First-principles data

hexagonal Nb4CuGaC2 [P-6m2, No. 187] / GGA-PBEsol / lowest optical phonon at the zone centre (negative if imaginary) 73.12 cm⁻¹ / resistivity from phonons at 300 K (in the basal plane) 53.86 μΩ cm / resistivity from phonons at 300 K (along c) 154.4 μΩ cm / electron-phonon coupling constant λ 0.653 / electrons' mean free path at 300 K 4.020 nm